Computed values

Calculations on an Ag-on-Sn substitution (Ag(Sn)) (site 1 of 2) in stannic sulfide (SnS2) [R-3m] (1/12 substitution) with HISS yield a calculated width of the largest electronic gap close to E_F of 0.624 eV and a calculated HOMO-LUMO energy gap ΔE_HL of 0.000 eV. In experiments on undoped SnS2 (phase not stated), the band gap is 2.18 eV (bulk).

Calculations on a Pb-on-Si substitution (Pb(Si)) in bridgmanite (magnesium metasilicate) [Pnma] (Pb doping level: 25%) with vdW-DF-cx (remark: doubtful) yield a calculated width of the largest electronic gap close to E_F of 2.411 eV. In the lab, undoped MgSiO3 (enstatite, Pbca) shows a band gap of 8.8 eV (300 K, normal-incidence specular reflectance).

With AM05, we obtain for neutral interstitial F (F(i)) in Rb2NaRhBr6 [P-3m1] (supercell of 30 atoms) (remark: doubtful: a missing or small moment may come from starting with too little spin, or none) a calculated width of the largest electronic gap close to E_F of 1.415 eV.

With HSE06, we obtain for an Al-on-Tl substitution (Al(Tl)) in Li2AgTlCl6 [R3] (1/4 substitution) a calculated width of the largest electronic gap close to E_F of 2.682 eV and a calculated HOMO-LUMO energy gap ΔE_HL of 2.682 eV.

Calculations on In substituting for Sc (site 2 of 2) in Sc2AlN3 [Pmmn] (1 in 16) with HSE06 yield a calculated width of the largest electronic gap close to E_F of 1.653 eV and a calculated HOMO-LUMO energy gap ΔE_HL of 1.653 eV.

With HSE06, we obtain for Mg11MnB4N12 [I4/mmm] (mid pair) a calculated width of the largest electronic gap close to E_F of 1.374 eV, a calculated HOMO-LUMO energy gap ΔE_HL of 1.374 eV, a net spin magnetization integrated over the cell of 10 μ_B, a maximum atom-resolved spin moment of 4.104 μ_B and a defect–defect interaction energy (negative if attractive) of 0.092 eV.

With HSE06+D3(BJ), we obtain for a Br-on-Se substitution (Br(Se)) (site 5 of 5) in Zr2Sn3S5Se5 [P3m1] (1/15 substitution) (remark: doubtful: the moment doesn't fit the electron count, so bands are partly filled on this k-mesh) a calculated width of the largest electronic gap close to E_F of 1.023 eV, a calculated HOMO-LUMO energy gap ΔE_HL of 0.000 eV, a net spin magnetization integrated over the cell of 0.500 μ_B and a maximum atom-resolved spin moment of 0.101 μ_B.

Calculations on MgBeSe2 [I-42d] with HSE06 yield a calculated width of the largest electronic gap close to E_F of 3.679 eV and a calculated HOMO-LUMO energy gap ΔE_HL of 3.679 eV.